First-principles data

compound & space group & system & functional & remark & result \\
\hline
AuAgIn & I4mm & substitutional Mg impurity at the In site (Mg$_{\mathrm{In}}$), 11.1% Mg & hybrid DFT (HSE06) & - & density of states N(E) averaged over approximately E$_F$ ± 0.4 eV 0.259 states/eV per atom \\
La$_6$IrCo & R-3 & substitutional Ru impurity at the Co site (Ru$_{\mathrm{Co}}$), 1 in 4 & hybrid DFT (HSE06) & - & density of states N(E) averaged over approximately E$_F$ ± 0.4 eV 0.835 states/eV per atom \\
CaNb$_2$Ru$_3$ & P4/mmm & substitutional Ir impurity at the Ru site (Ir$_{\mathrm{Ru}}$) (14-fold site), 1 in 12 & MS-B86bl & - & density of states N(E) averaged over approximately E$_F$ ± 0.4 eV 0.774 states/eV per atom \\
Hf$_6$Fe$_5$Ni & C2/m & - & DFT (PBEsol) & - & density of states N(E) averaged over approximately E$_F$ ± 0.4 eV 0.692 states/eV per atom \\
CaGaSn & P6$_3$/mmc & neutral Ga vacancy defect (Vac$_{\mathrm{Ga}}$), 36-atom cell & DFT (r2SCAN) & - & density of states N(E) averaged over approximately E$_F$ ± 0.4 eV 0.196 states/eV per atom \\
Ta$_4$GaSe$_4$S$_4$ & F-43m & - & MS1 & - & density of states N(E) averaged over approximately E$_F$ ± 0.4 eV 0.541 states/eV per atom \\
La$_3$FeAl$_3$Si$_2$ & P31m & - & optB86b-vdW & - & density of states N(E) averaged over approximately E$_F$ ± 0.4 eV 0.593 states/eV per atom \\
Hf$_6$CN$_5$ & R-3 & - & mTASK & - & density of states N(E) averaged over approximately E$_F$ ± 0.4 eV 0.185 states/eV per atom \\
CuAu-type NbIr & - & - & r2SCAN+SOC & - & density of states N(E) averaged over approximately E$_F$ ± 0.4 eV 0.829 states/eV per atom \\
HfZrInAl & P4mm & neutral Hf interstitial, 32-atom cell & DFT (r2SCAN) & - & density of states N(E) averaged over approximately E$_F$ ± 0.4 eV 0.615 states/eV per atom \\
Ge$_5$Si$_2$C & Cmm2 & neutral C vacancy defect (Vac$_{\mathrm{C}}$), 32-atom cell & hybrid DFT (HSE06) & doubtful: a label or description may not fit the structure that was computed & density of states N(E) averaged over approximately E$_F$ ± 0.4 eV 0.129 states/eV per atom \\
Sc$_3$Ru$_2$Ni & P4/mmm & substitutional Zn impurity at the Ni site (Zn$_{\mathrm{Ni}}$), 1 in 4 & hybrid DFT (HSE06) & - & density of states N(E) averaged over approximately E$_F$ ± 0.4 eV 0.367 states/eV per atom \\
La2CuGa4Al3 & C222 & Sn substituting for Ga (site 2 of 3), 1 in 12 & DFT (PBEsol) & - & density of states N(E) averaged over approximately E$_F$ ± 0.4 eV 0.347 states/eV per atom \\
Hf$_2$MoZn$_2$ & Cmmm & substitutional W impurity at the Mo site (W$_{\mathrm{Mo}}$), 1 in 7 & N12 & - & density of states N(E) averaged over approximately E$_F$ ± 0.4 eV 0.783 states/eV per atom \\
Y$_3$Co$_2$Al$_9$ & C2/m & neutral antisite Co on the Y sublattice (Co$_{\mathrm{Y}}$) (17-fold site), 28-atom cell & DFT (r2SCAN) & - & density of states N(E) averaged over approximately E$_F$ ± 0.4 eV 0.531 states/eV per atom \\
HfZrAuAg & P4mm & neutral antisite Zr on the Hf sublattice (Zr$_{\mathrm{Hf}}$), 32-atom cell & r2SCAN+SOC & - & density of states N(E) averaged over approximately E$_F$ ± 0.4 eV 0.497 states/eV per atom \\
LaAg$_5$ & F-43m & neutral Ag vacancy defect (Vac$_{\mathrm{Ag}}$) (6-fold site), 24-atom cell & DFT (PBEsol) & - & density of states N(E) averaged over approximately E$_F$ ± 0.4 eV 0.490 states/eV per atom \\
Ni$_8$PtSi$_3$ & P1 & close pair & hybrid DFT (HSE06) & - & density of states N(E) averaged over approximately E$_F$ ± 0.4 eV 0.371 states/eV per atom \\
ScTi$_2$VO$_6$ & R3 & - & r2SCAN+rVV10 & - & density of states N(E) averaged over approximately E$_F$ ± 0.4 eV 0.332 states/eV per atom; spin polarization near the Fermi level -63.45 %; maximum local spin moment 2.060 Bohr magnetons \\
Zr$_4$NbAu$_3$ & P4/mmm & - & DFT (PBEsol) & - & density of states N(E) averaged over approximately E$_F$ ± 0.4 eV 1.099 states/eV per atom \\
NbW$_2$ & P-3m1 & neutral W vacancy defect (Vac$_{\mathrm{W}}$) (next to 3 Nb and 5 W), 36-atom cell & DFT (PBEsol) & - & density of states N(E) averaged over approximately E$_F$ ± 0.4 eV 0.588 states/eV per atom \\
CaAuMg$_2$Ga & Fmm2 & - & r2SCAN+SOC & - & density of states N(E) averaged over approximately E$_F$ ± 0.4 eV 0.517 states/eV per atom \\
SrAg$_3$Al$_2$ & Cmcm & neutral Ag vacancy defect (Vac$_{\mathrm{Ag}}$) (8-fold site), 24-atom cell & r2SCAN+SOC & - & density of states N(E) averaged over approximately E$_F$ ± 0.4 eV 0.376 states/eV per atom \\
Sr$_2$Ag$_3$In$_4$Sn & P-4m2 & neutral Ag vacancy defect (Vac$_{\mathrm{Ag}}$) (5-fold site), 30-atom cell & r2SCAN+SOC & - & density of states N(E) averaged over approximately E$_F$ ± 0.4 eV 0.417 states/eV per atom \\
ScZn2Ga & P4/mmm & Pb substituting for Ga, 1 in 8 & DFT (r2SCAN) & - & density of states N(E) averaged over approximately E$_F$ ± 0.4 eV 0.478 states/eV per atom \\
Au$_3$Al$_2$ & R-3m & neutral Au self-interstitial (Au$_{\mathrm{i}}$), 35-atom cell & optB88-vdW & - & density of states N(E) averaged over approximately E$_F$ ± 0.4 eV 0.309 states/eV per atom \\
Ca$_2$RhAl$_3$ & P6$_3$/mmc & - & DFT (PBEsol) & - & density of states N(E) averaged over approximately E$_F$ ± 0.4 eV 0.507 states/eV per atom; Voigt–Reuss–Hill shear modulus 50.10 GPa; Hill-averaged Young's modulus 123.5 GPa; elastic tensor component C$_{11}$ 129.1 GPa; elastic tensor component C$_{12}$ 41.42 GPa; elastic tensor component C$_{13}$ 46.75 GPa \\
AuAg$_3$ & C2/m & neutral Ag vacancy defect (Vac$_{\mathrm{Ag}}$) (next to 9 Ag and 3 Au), 36-atom cell & DFT (r2SCAN) & - & density of states N(E) averaged over approximately E$_F$ ± 0.4 eV 0.261 states/eV per atom \\
delta′-Ti2N & I41/amd & Si substituting for Ti, 1 in 20 & SCAN+rVV10 & - & density of states N(E) averaged over approximately E$_F$ ± 0.4 eV 0.469 states/eV per atom \\
Ta$_2$Mo$_2$C$_3$ & P-1 & - & hybrid DFT (HSE06) & - & density of states N(E) averaged over approximately E$_F$ ± 0.4 eV 0.311 states/eV per atom \\
Mg7Au2In & I4/mmm & - & DFT (PBEsol) & - & density of states N(E) averaged over approximately E$_F$ ± 0.4 eV 0.376 states/eV per atom \\
Pt$_2$NiCu$_5$ & Pbam & neutral antisite Cu on the Pt sublattice (Cu$_{\mathrm{Pt}}$), 32-atom cell & DFT (PBEsol) & - & density of states N(E) averaged over approximately E$_F$ ± 0.4 eV 0.749 states/eV per atom \\